Simulation summary

formula	symmetry	functional	mean Pd-site bond distance (CN = 4) [Å]
Sr-Pd-In compound SrPdIn	#12	DFT-r2SCAN	2.775
PdP2	C2/c	DFT-r2SCAN	2.347